First-principles data

compound & space group & system & method & remark & volume [Å³/atom] \\
\hline
TaTiB4 & P6/mmm, #191 & - & mBEEF & - & 8.7 \\
Hg3STeSe & P2_1, #4 & - & LDA & - & 28.7 \\
GeSi3 & P-6m2, #187 & -2% biaxial strain in the (0001) plane & r2SCAN & - & 20.0 \\
Mg3Zn2O5 & I4/mmm, #139 & at 3 GPa & PET-OMat-S (machine-learned potential) & - & 9.7 \\
Zr3Ti3Ge2As & P-62m, #189 & +1% biaxial strain in the (0001) plane & PBEsol & - & 17.7 \\
magnesium selenide & P2_1/m, #11 & at 1.5 GPa & r2SCAN & - & 23.1 \\
Ba2La2O2S3 & C2/m, #12 & - & LDA & - & 24.3 \\
RuNi3Ge2 & P4mm, #99 & - & LDA & - & 12.2 \\
Cd3SeTe2 & P-4m2, #115 & - & r2SCAN & - & 33.0 \\
TiCuAl2 & P4mm, #99 & - & PET-OMat-S (machine-learned potential) & - & 15.0 \\
BaSrCdCl6 & Imm2, #44 & - & PBEsol & - & 27.1 \\
MgTiCuZn & F-43m, #216 & - & WC & - & 14.8 \\
CaMgAsCl & R-3m, #166 & - & PBEsol+D3(BJ) & doubtful: it relaxed to a cell whose proportions differ from the given one's by over 8% & 22.7 \\
PbSbO2I & Cmcm, #63 & - & rSCAN & - & 21.9 \\
TaVCu6Zn4 & I4/mmm, #139 & - & HSE06 & - & 13.3 \\
BaCa4Cd & P4/mmm, #123 & +1.5% biaxial strain in the (001) plane & HSE06 & - & 42.4 \\